Computed values

crystal, space group, system, functional, remark, result
Ti3Pd2PtGe2Si, Amm2, +2% uniaxial strain along [001], DFT (PBEsol), -, density of states N(E) averaged over approximately E_F ± 0.2 eV 0.519 states/eV per atom; E_strain 3.368 meV per atom; uniaxial tensile stress (negative in compression) 3.603 GPa
CuTa2O6, P42/mnm, -, r2SCAN meta-GGA, -, cell length a 4.774 Å; lattice constant c 9.037 Å; volumetric mass density 8.410 g/cc; mean distance to the closest neighbouring atom 1.989 Å; shortest Cu–neighbor distance in the first coordination shell 2.066 Å; longest Cu bond length in the first coordination shell 2.117 Å
C2H4O2SSe, "Pc, #7", -3% uniaxial strain along [010], DD-PBE0, -, computed minimum direct energy gap 6.273 eV
YIr2GeP, "I4mm, #107", -, MACE-MPA-0 (machine-learned potential), -, lowest zone-centre optic mode frequency (negative when imaginary) 82.57 cm⁻¹
BaCa2Ag2Ga2, "R-3m, #166", on the lattice of BaCa2Zn2Ga2, DFT (PBEsol), -, density of states N(E) averaged over approximately E_F ± 0.2 eV 0.847 states/eV per atom
Kr, Fm-3m, "+3% biaxial strain in the (111) plane, other dimensions held", PBEsol+D3(BJ)+SOC, doubtful, harmonic average of the effective mass of holes over crystal directions 2.877 mₑ
RbKHgSb, "P-6m2, #187", -, MS-B86bl, -, formation enthalpy -0.28 eV per atom
Al6NP4As, "P3m1, #156", at 6 GPa, DFT (PBEsol), -, strong optical absorption onset E_onset at 10 μm⁻¹ 3.305 eV; R at 589 nm 28.58 %; index of refraction at 589 nm 3.291; optical extinction coefficient at a wavelength of 589 nm 0.133; index of refraction at 193 nm 1.612; optical extinction coefficient at a wavelength of 193 nm 2.777
manganese aluminum boride MAB phase, "Cmmm, #65", "+2.4% biaxial strain in the (001) plane, other dimensions held", PET-OMat-S (machine-learned potential), -, E_strain 15.71 meV per atom; ⟨σ_∥⟩ (tension positive) 10.85 GPa
MnCu4Hg5, "P4/mmm, #123", +2.4% biaxial strain in the (001) plane, AM05, -, magnetization M 0.39 μB per atom
Co3Rh2PtNi2, "Cm, #8", -, r2SCAN meta-GGA, -, cell volume per atom 12.3 Å³/atom
CaSe (calcium selenide), "Pm-3m, #221", -, r2SCAN meta-GGA, -, m_e* 0.47 mₑ